gaseous MnH(CO)3⁺ (sextet, cation of: tricarbonylhydridomanganese) was studied in B2GP-PLYP-D3(BJ)//ωB97X-D3(BJ) (remark: a ground state's spin is unsure), where its electronic energy of the S = 3/2 state relative to the S = 5/2 state equals 0.17 eV.

gaseous FeCl2(CO)3⁺ (sextet, cation of: tricarbonyldichloroiron) was studied in r²SCAN-D4//ωB97X-D3(BJ) (remark: a ground state's spin is unsure), where its electronic energy of the S = 3/2 state relative to the S = 5/2 state equals -0.34 eV.